Calculated properties

AlGaN3Sc (space group C2/c, #15), (010) face, 4.6 Å film by PET-OMAD-S (machine-learned potential) → surface energy σ 2.10 J/m²
Sc2Te3, As at the Te position (6-fold site) in a sheet, 8.33% As by DFT (PBEsol) → thickness d from the bottommost to the topmost atom 6.821 Å, average of the 6 shortest interatomic distances from the doping site 2.812 Å, relative change in area per atom -1.785 %